Simulation summary

Within PET-OMAD-S (machine-learned potential), wurtzite SiC (wurtzite-type initial configuration) is found to have an E − E(R3m) of 3.69 meV/atom.